Experiment gives unstrained AlN (wurtzite, P63mc) a band gap of 6.2 eV (298 K). According to r2SCAN meta-GGA, wurtzite AlN (+2.4% uniaxial strain parallel to [1-100]) has a calculated minimum direct energy gap of 4.738 eV.